Computed values

## MgAlB5C3 (No. 6)
HSE06 results
calculated band gap: 0.28 eV

## SbTe4SI3 (P21/m)
r²SCAN+D4 results
calculated band gap: 0.93 eV

## K3O(N3) (No. 9)
r²SCAN+rVV10 results
calculated band gap: 1.91 eV

## YbIr2 (Fd-3m)
PBE results
calculated band gap: 0.00 eV